Relaxed structures from a DFT study of the gas-phase ligand exchange IrHF5 + AlH3 → IrH2F4 + AlH2F

They can include metastable forms and fragments. Learned potentials proposed many of the starting structures.

The reactants' complex (1 Al, 5 F, 4 H and 1 Ir atoms, quartet), relaxed in ωB97X-D3(BJ):
11
pbc="F F F"
Ir 0.633 0.332 1.239
F -1.275 -0.004 0.187
F 0.61 -1.409 1.783
F 1.041 -0.318 -0.603
F 0.665 2.033 0.579
F 0.081 0.929 2.917
H 2.076 0.494 1.767
Al -0.688 -0.608 -1.376
H -0.722 -2.16 -1.592
H -1.937 0.169 -2.336
H -0.484 0.541 -2.567

An intermediate (1 Al, 5 F, 4 H and 1 Ir atoms, quartet), relaxed in ωB97X-D3(BJ):
11
pbc="F F F"
Ir 0.842 -0.61 0.088
F -0.967 -1.035 -1.099
F 1.743 -2.239 0.036
F 1.673 -0.027 -1.428
F -0.26 1.067 0.04
F -0.066 -1.09 1.595
H 2.019 -0.096 0.945
Al -1.751 0.56 -0.991
H 1.391 1.611 3.179
H -2.982 0.52 -0.011
H -1.641 1.339 -2.354
